Calculated properties

At the RPBE//rev-vdW-DF2 level, CHC(O)O* + O* → CC(O)O* + OH* on Mo(110) shows a transition-state energy relative to the separately adsorbed reactants of 1.64 eV.

At the optB88-vdW//rev-vdW-DF2 level, CHCHC(CC)CHCHCC* + O* → CCHC(CC)CHCHCC* + OH* on Ru(0001) (remark: the same calculation in rev-vdW-DF2 missed its lab check) shows a transition-state energy relative to the separately adsorbed reactants of 1.39 eV.